Computed values

ordered In₀.₅Ga₀.₅P₀.₅Sb₀.₅ (P222₁) | HLE16 | median optical transition energy: 3.446 eV
tantalum diselenide (R3̄m) | HSE06+D3(BJ) | ΔH_f: -0.89 eV atom⁻¹
A15 Ta₃Au (Pm3̄n) | HISS | computed band gap: 0.00 eV; vs expt.: band gap 0 eV (A15, a metal, no gap)
Ti₃Pt (Pm3̄m) | PET-MAD-S 1.6 (machine-learned potential) | ΔH_f: -0.52 eV atom⁻¹
Mo₂B₃ (Cmcm) | r²SCAN | density of states within about 0.4 eV of the Fermi energy: 0.405 states/eV per atom
ordered Sn₀.₅Ge₀.₅Se₂ (P222₁), 2 + 2 superlattice | DD-PBE0 | median optical transition energy: 5.455 eV
WPtRhCo (Ama2), 1 + 1 superlattice | HSE | net magnetic moment μ: 0.42 Bohr magnetons per atom
LaSc2Si (Cmcm) | PET-MAD-S 1.6 (machine-learned potential) | G_VRH: 27.27 GPa | E_Hill: 70.70 GPa | highest Gamma-point phonon wavenumber of the calculated cell: 229.0 1/cm | Poisson's ratio (Voigt–Reuss–Hill average): 0.296 | aggregate compressional wave velocity V_P: 4.725 km/s | S-wave velocity of the polycrystalline material: 2.543 km/s
RhCo₄ (I4/m) | r²SCAN | computed band gap: 0.00 eV
Bi4TeSeS (R3m), 1 + 1 superlattice | r2SCAN+D3(BJ) | crystal density: 8.168 g/cm3 | mean NN distance: 2.977 Å | unit-cell edge length a: 4.289 Å | unit-cell parameter c: 41.13 Å | average distance from Te to its 3 nearest neighbors: 3.036 Å | average distance from Se to its 3 nearest neighbors: 2.890 Å
MoSi2-type Au₂Al | vdW-DF-cx | average volume per atom: 16.3 Å3/atom
ScCoB₂ (Amm2) | r²SCAN (remark: doubtful: it relaxed to a cell whose proportions differ from the given one's by over 8%) | average volume per atom: 11.7 Å3/atom